{"compound": "cubic C", "space_group": "Fd-3m, cubic", "system": "S_C-Si_C, charge -1, spin 1/2, about Cs symmetry, nucleus: C with 3 C at 1.50 Å and 1 S at 1.97 Å, with the most spin", "method": "HSE06", "principal ¹³C hyperfine value (smallest in size) [MHz]": 166, "principal ¹³C hyperfine value (middle in size) [MHz]": 167, "principal ¹³C hyperfine value (largest in size) [MHz]": 287, "core-polarization part of the isotropic ¹³C hyperfine coupling [MHz]": -46.8}